Calculated properties

SiC (space group P63/mmc), -2% uniaxial strain along [11-20] by CHGNet 0.3.0 (machine-learned potential) → strain energy per atom 5.260 meV atom⁻¹, σ_uniaxial (tensile > 0) -10.72 GPa
ScHF (space group F-43m, cubic) by SevenNet-0 (machine-learned potential) → lowest optical phonon frequency at Γ (imaginary shown as negative) 49.37 cm^-1
Rb3CuO2 (space group R-3c, rhombohedral), +1.5% shear, axes [0001] and [11-20] by PBE → strain energy per atom 0.159 meV atom⁻¹
GeHfO4 (space group Cmmm, orthorhombic) by HSEsol → calculated electronic band gap 3.3 eV
CsYF4 (space group R-3m, rhombohedral) by PET-MAD-S 1.6+D3(BJ) (machine-learned potential) → Voigt–Reuss–Hill shear modulus 25.38 GPa, aggregate Young's modulus Y (VRH) 66.34 GPa, C11 90.65 GPa, C12 49.68 GPa, C13 33.24 GPa, C33 102.7 GPa
PbMn3O7 (space group P2_1/m, monoclinic) by PBE+U → calculated gap between occupied and unoccupied bands at the sampled k-points (may overestimate the band gap, reported as 0 below 0.1 eV) 0.00 eV
B2 W0.5Mo0.5 (space group Pm-3m, cubic), P4/mmm symmetry prior to optimization by AM05 → V/N 15 Å3/atom
AlB5N6 (space group Amm2), at 1 GPa by rev-vdW-DF2 (remark: doubtful) → directionally averaged hole effective mass (harmonic mean) 1.152 m_0